First-principles data

compound & space group & case & functional & remark & formation energy [eV] \\
\hline
tetragonal CaPd$_2$Zn$_2$ & I4/mmm & neutral boron at an interstitial site, relative to the pure elements, supercell of 30 atoms & PET-OMat-S (machine-learned potential) & - & 1.0 \\
NbW4MoC6 & P-6m2 & neutral Mo-on-W antisite (site 2 of 2), 48-atom cell, from the pure elements & PET-MAD-S 1.6 (machine-learned potential) & - & 0.1 \\
tetragonal SrNi$_2$Si$_2$ & I4/mmm & neutral strontium-site vacancy, relative to the pure elements, supercell of 25 atoms & PBEsol & - & 3.6 \\
Cu2CdGeS2Te2 & Fmm2 & neutral S interstitial, 32-atom cell, from the pure elements & r²SCAN+SOC & doubtful: it includes the strain energy of another functional's geometry & 1.2 \\